Computed values

H interstitial located at the Sigma 5 (310)[001] symmetric tilt boundary in fluorite NiSi₂, one solute atom per 0.92 nm²
functional: RPBE
remark: not checked against measurements; the fracture surfaces are metastable; the cut leaves faces that lie above the crystal's plain ones
Rice-Wang change in the work of separation per solute atom (negative if embrittling) (solute left where the cleavage finds it): -0.74 eV

Cu substituting for Ni at the coincidence interface of Pnma NiSi(010) with Ta-terminated WC-type TaN(0001), one solute atom per 1.42 nm², matched at 5:19 surface cells, rotated by 7.4°, TaN strained by 3.5% and -3%
functional: DFT (PBEsol)
remark: the same calculation in r2SCAN missed its lab check; an idealized interface, with no sites tried inside the TaN; the conductor would break within itself first
Rice-Wang change in the work of separation per solute atom (negative if embrittling) (solute on the NiSi fracture surface): -0.26 eV

Pd impurity at the bcc-Mo Σ19(116)[11̄0] STGB, one solute atom per 0.61 nm²
functional: RPBE
remark: only its sign in r2SCAN was checked against measurements
Rice-Wang change in the work of separation per solute atom (negative if embrittling) (solute left where the cleavage finds it): -0.69 eV

Ag at the Σ13 (314̄0)[0001] STGB in hcp Ru, one solute atom per 0.83 nm²
functional: DFT (r2SCAN)
remark: only its sign was checked against measurements; the host has moments that may be an artifact
Rice-Wang change in the work of separation per solute atom (negative if embrittling) (solute left where the cleavage finds it): -0.87 eV
change in the work of separation per area (solute left where the cleavage finds it): -0.17 J/m²

Cr at the coincidence interface of Mo(001) with TiN(001), one solute atom per 0.79 nm², matched at 8:9 surface cells, rotated by 45°, TiN strained by -0.7% and -0.7%
functional: RPBE
remark: the same calculation in r2SCAN missed its lab check; an idealized interface, with no sites tried inside the TiN
Rice-Wang change in the work of separation per solute atom (negative if embrittling) (solute on the Mo fracture surface): 0.38 eV

Rh (fcc) sigma-7 (321)[1̄11] symmetric tilt grain boundary with Ni solute, one solute atom per 0.81 nm²
functional: RPBE
remark: only its sign in r2SCAN was checked against measurements
Rice-Wang change in the work of separation per solute atom (negative if embrittling) (solute at its most stable site on either fracture surface): -0.14 eV

Zr_Ir at the Σ5 (310)[001] STGB of CsCl-type IrAl, one solute atom per 0.85 nm²
functional: RPBE
remark: not checked against measurements
Rice-Wang change in the work of separation per solute atom (negative if embrittling) (solute at its most stable site on either fracture surface): -0.71 eV

Ta substituting for Al at the Σ3 (111)[1-10] symmetric tilt grain boundary in CsCl-type RuAl, one solute atom per 0.62 nm²
functional: DFT (PBEsol)
remark: not checked against measurements; the fracture surfaces are metastable
Rice-Wang change in the work of separation per solute atom (negative if embrittling) (solute at its most stable site on either fracture surface): -0.69 eV

germanium solute at the Σ11[11̄0](113) symmetrical tilt grain boundary in face-centered cubic copper, one solute atom per 0.85 nm²
functional: DFT (r2SCAN)
remark: only its sign was checked against measurements
Rice-Wang change in the work of separation per solute atom (negative if embrittling) (solute at its most stable site on either fracture surface): -0.80 eV
change in the work of separation per area (solute at its most stable site on either fracture surface): -0.15 J/m²

interstitial H at the B20 CoSi(001)/Ti-terminated TiN(111) interface, one solute atom per 1.15 nm², matched at 6:15 surface cells, rotated by 0°, TiN strained by 1.5% and -2.4%
functional: DFT (r2SCAN)
remark: this method missed its lab check; an idealized interface, with no sites tried inside the TiN; r2SCAN probably overstates its magnetism; the host has moments that may be an artifact; the interface was relaxed in a higher electronic state; the conductor would break within itself first
Rice-Wang change in the work of separation per solute atom (negative if embrittling) (solute on the CoSi fracture surface): -0.10 eV
change in the work of separation per area (solute on the CoSi fracture surface): -0.01 J/m²

Cl substituting for Si at the coincidence interface of Si-terminated NiSi2(111) with N-terminated TiN(111), one solute atom per 0.88 nm², matched at 7:12 surface cells, rotated by 10.9°, TiN strained by -2.8% and -2.8%
functional: DFT (r2SCAN)
remark: this method missed its lab check; an idealized interface, with no sites tried inside the TiN; the fracture surfaces are metastable; a lower, rearranged form isn't counted; the conductor would break within itself first
Rice-Wang change in the work of separation per solute atom (negative if embrittling) (solute on the NiSi2 fracture surface): -3.43 eV
change in the work of separation per area (solute on the NiSi2 fracture surface): -0.63 J/m²

Mn_Si substitutional defect at the coincidence-site-lattice interface of Si-terminated CoSi₂(111) and Ru(0001), one solute atom per 0.86 nm², matched at 7:13 surface cells, rotated by 5.2°, Ru strained by 2% and 2%
functional: RPBE
remark: the same calculation in r2SCAN missed its lab check; an idealized interface, with no sites tried inside the Ru; the conductor would break within itself first
Rice-Wang change in the work of separation per solute atom (negative if embrittling) (solute on the Ru fracture surface): 1.56 eV

Ni at the Ir(111)/TaN(0001) coincidence interface with Ta-terminated WC-type TaN, one solute atom per 1.02 nm², matched at 16:13 surface cells, rotated by 13.9°, TaN strained by 2.7% and 2.7%
functional: DFT (PBEsol)
remark: the same calculation in r2SCAN missed its lab check; an idealized interface, with no sites tried inside the TaN; the conductor would break within itself first
Rice-Wang change in the work of separation per solute atom (negative if embrittling) (solute on the TaN fracture surface): -0.06 eV

Y at the coincidence interface of Cu(111) with bcc Ta(110), one solute atom per 0.78 nm², matched at 14:10 surface cells, rotated by 10.2°, Ta strained by 3.1% and -2.7%
functional: DFT (r2SCAN)
remark: this method missed its lab check; an idealized interface, with no sites tried inside the Ta; the conductor would break within itself first
Rice-Wang change in the work of separation per solute atom (negative if embrittling) (solute on the Cu fracture surface): -1.19 eV
change in the work of separation per area (solute on the Cu fracture surface): -0.25 J/m²

B in an interstitial site at the commensurate RhAl(110)/low-quartz SiO₂(0001) interface with O termination on the SiO₂ side, one solute atom per 1.25 nm², matched at 10:6 surface cells, rotated by 0°, SiO2 strained by 0.9% and -1.1%
functional: RPBE
remark: the same calculation in r2SCAN missed its lab check; an idealized interface, with no sites tried inside the SiO2; the partner has distorted; a lower structure may exist; the fracture surfaces are metastable; the conductor would break within itself first; the bare oxygen-rich face may have a lower form
Rice-Wang change in the work of separation per solute atom (negative if embrittling) (solute on the RhAl fracture surface): 0.57 eV

P on the Sc site at the coincidence interface between Al₃Sc(111) and Ta-terminated TaN(0001) in the WC structure, one solute atom per 0.87 nm², matched at 1:4 surface cells, rotated by 0°, TaN strained by -1.6% and -1.6%
functional: DFT (PBEsol)
remark: the same calculation in r2SCAN missed its lab check; an idealized interface, with no sites tried inside the TaN; the conductor would break within itself first
Rice-Wang change in the work of separation per solute atom (negative if embrittling) (solute on the Al3Sc fracture surface): 0.32 eV